Calculated properties

P4/nmm ZrS(001) on R-3m SrCN2(01-12), fit 2 was studied in r²SCAN+rVV10, where its shortest nearest-neighbor distance across the interface equals 2.34 Å and its interfacial dipole energy equals 1.10 eV.
Within r²SCAN+rVV10, F-43m GaN(110) on Cmc21 Sr2Nb2O7(010) is found to have a W_sep of 0.804 J/m², a shortest nearest-neighbor distance across the interface of 1.98 Å and an interfacial dipole energy of 0.452 eV.
Sr on top of InAs (100) was studied in r²SCAN with HSE06 band edges (remark: this method failed a lab check: a barrier's change between two contacts on one III–V crystal; this method failed a lab check: a barrier's change between two nitrides or other such compounds on Si or Ge), where its Schottky barrier Φn equals -0.889 eV and its Schottky barrier Φp equals 1.14 eV.
Pb (111) [Fm-3m] on an YInO3 (11-20) [P63cm] substrate was studied in r²SCAN+rVV10 with HSE06 band edges (remark: this method failed a lab check: a barrier's change between two metals on one substrate), where its Schottky barrier Φn equals 0.195 eV and its Schottky barrier Φp equals 3.38 eV.
the BaSnO3 (110) [Pm-3m]/CdSe (110) [F-43m] interface, fit 2 was studied in r²SCAN+rVV10 with HSE06 band edges, where its valence band discontinuity ΔEv (positive if higher in the film) equals -2.08 eV and its conduction band discontinuity ΔEc (positive if higher in the film) equals -0.887 eV.
Within r²SCAN+rVV10, the LuRh2 (110) [Fd-3m]/W (110) [Im-3m] interface is found to have a W_sep of 4.63 J/m², a shortest nearest-neighbor distance across the interface of 2.39 Å and an interfacial contact potential of -0.615 eV.
the Sb2Se3 (100) [Pnma]/CaSe (100) [Fm-3m] interface was studied in r²SCAN+rVV10 with HSE06 band edges, where its valence band discontinuity ΔEv (positive if higher in the film) equals -0.343 eV and its conduction band discontinuity ΔEc (positive if higher in the film) equals -1.85 eV.
the Na (100) [Im-3m]/Mo2B (211) [I4/mcm] interface was studied in r²SCAN+rVV10, where its W_sep equals 1.33 J/m², its shortest nearest-neighbor distance across the interface equals 2.56 Å and its interfacial contact potential equals -2.14 eV.
Within r²SCAN+rVV10, P63/mmc Pm(0001) on P-4m2 CdZnTe2(112) [zincblende (110)] (remark: this method failed a lab check: work of separation) is found to have a W_sep of 1.76 J/m².
InSb2Se4Br in bilayer form was studied in r²SCAN+rVV10, where its work of separation W_sep equals 0.358 J/m², its shear stiffness Ks equals 16.5 GPa/nm and its interlayer gap measured between outermost atom centers equals 1.76 Å.
Fm-3m KF(100) on Fm-3m LaN(100) was studied in r²SCAN+rVV10, where its W_sep equals 0.819 J/m², its shortest nearest-neighbor distance across the interface equals 2.73 Å and its interfacial dipole energy equals -1.41 eV.
the CuBr (100) [F-43m]/ZnGa2O4 (100) [Fd-3m] interface, fit 2 was studied in r²SCAN+rVV10, where its W_sep equals 1.17 J/m², its shortest nearest-neighbor distance across the interface equals 1.92 Å and its interfacial dipole energy equals 0.101 eV.
β-Ga2O3/β-Al0.75Ga1.25O3 on β-Ga2O3(010) was studied in a dielectric-dependent hybrid + spin-orbit coupling (remark: this method failed a lab check: barrier for holes), where its valence band discontinuity ΔEv (positive if higher in the first layer) equals -0.00771 eV.
Within r²SCAN+rVV10 with HSE06 band edges, the Al5C3N (0001) [P63/mmc]/CaF2 (111) [Fm-3m] interface is found to have a valence band discontinuity ΔEv (positive if higher in the film) of 5.48 eV and a conduction band discontinuity ΔEc (positive if higher in the film) of -1.71 eV.
GaN with an a-Zr0.6Y0.4O1.8 overlayer was studied in dielectric-dependent PBE0 (remark: a learned potential made the glass), where its theoretical forbidden gap width of the dielectric equals 5.69 eV.
Within r²SCAN+rVV10, the MgIn2S4 (100) [Fd-3m]/SrTiO3 (100) [Pm-3m] interface is found to have a W_sep of 0.621 J/m², a shortest nearest-neighbor distance across the interface of 2.16 Å and an interfacial dipole energy of 1.16 eV.
monolayer HgI2 stacked on monolayer PtSTe was studied in HSE06 with r²SCAN's spin-orbit shift, where its theoretical bandgap of the bottom layer equals 1.23 eV and its theoretical bandgap of the top layer equals 2.56 eV.
Within r²SCAN+rVV10, the Mg (0001) [P63/mmc]/K2O (111) [Fm-3m] interface (remark: this method failed a lab check: work of separation) is found to have a W_sep of 0.284 J/m².
Within r2SCAN meta-GGA, molybdenum in nickel at 700 K is found to have a segregation free energy at grain boundaries (ΔF_seg) of -0.243 eV, a ΔE_seg (deepest site) of -0.337 eV and a solute misfit volume of 5.11 Å3.
Within r²SCAN+rVV10, Fm-3m Mg2Sn(111) on Fm-3m Xe(111) is found to have a W_sep of 0.139 J/m², a shortest nearest-neighbor distance across the interface of 3.65 Å and an interfacial dipole energy of 0.223 eV.
orthorhombic OsSi2 (Cmce, No. 64) was studied in r2SCAN meta-GGA, where its elastic shear modulus equals 135 GPa and its E equals 336 GPa.
the Ta (100) [Im-3m]/Ag3PS4 (110) [Pmn21] interface was studied in r²SCAN+rVV10 (remark: this method failed a lab check: work of separation), where its W_sep equals 3.75 J/m².
Within r²SCAN+rVV10, I4/mmm In(101) on P63/mmc PtSn(10-11), fit 4 is found to have a W_sep of 2.24 J/m², a shortest nearest-neighbor distance across the interface of 2.63 Å and an interfacial contact potential of -1.00 eV.
Fd-3m CoCr2O4(110) on C2/m Al2O3(100), fit 2 was studied in r²SCAN+rVV10, where its W_sep equals 0.991 J/m², its shortest nearest-neighbor distance across the interface equals 1.96 Å and its interfacial dipole energy equals -0.625 eV.